Computed values

monoclinic Rb4GeO4 (space group P2_1/c) | DFT (r2SCAN) | m_e*: 0.41 mₑ
ZrP2O7 (space group Pa-3) | DFT (r2SCAN) | m_e*: 1.30 mₑ
triclinic CeS2Cl5 (space group P1) | r²SCAN+rVV10 | m_e*: 2.50 mₑ
trigonal LiAgI2 (space group P3m1) | r²SCAN+rVV10 | m_e*: 0.27 mₑ